Simulation summary

With r2SCAN on r2SCAN+rVV10 geometries, we obtain for one CO2 molecule in a-SiCN:H (21 at.% H, Si₄₆N₃₂C₂₆H₂₈) (diffusion bottleneck in a single cell, its center 1.41 Å from the closest atom of the guest-free glass, closest contact d(C–H) = 1.91 Å) (remark: not checked against measurements; the glass is a bond-switching model; for the intact gas, which may also react with the glass; the gas reacts beyond the saddle) a permeation energy barrier ΔE_perm (top of the easiest pathway through the glass, with the free gas as zero) of 2.49 eV and a migration barrier from the lowest-energy site to the highest saddle point on the most favorable path through the glass of 1.63 eV.

Calculations on HfO₂:(Al,V) in the polar Pca2₁ phase, on 6.25% and 6.25% of cation sites respectively (0 GPa, Hf₂₈Al₂V₂O₆₄ quasirandom supercell, single configuration, single domain, 1-axis on the long axis, 3-axis on the polarization vector as defined from cubic fluorite) with r2SCAN (remark: not checked against measurements; uncertain, as one strain is very soft) yield a piezoelectric strain coefficient d33 of -6.3 pm/V, a piezoelectric strain coefficient d31 of -20.3 pm/V, a piezoelectric strain coefficient d32 of 1.6 pm/V, a piezoelectric strain coefficient d15 of -30.2 pm/V and a piezoelectric strain coefficient d24 of 9.6 pm/V.

With r2SCAN, we obtain for a Ga atom (bonded to 5 O at 1.83 to 2.25 Å) in a-In–Ga–Zn–O with cation ratio In:Ga:Zn = 3:1:2 (melt-quench model no. 7, without defects) (remark: such values missed their lab check; a learned potential made the glass) a ⁷¹Ga QCC (C_Q) of -23.7 MHz and an EFG tensor asymmetry of 0.81.

Calculations on one CH4 molecule in hydrogenated amorphous silicon carbonitride (SiCN:H) with 39% H (modelled as Si36N22C28H54) (at one cell's lowest site, centred 2.88 Å from the nearest atom of the undisturbed glass, closest contact H to H 2.37 Å) with r2SCAN+rVV10 (remark: not checked against measurements; the glass is a bond-switching model) yield a dissolution energy (referenced to the free gas, negative if favorable) of -0.36 eV and a zero-point energy correction to the solution energy of 0.03 eV.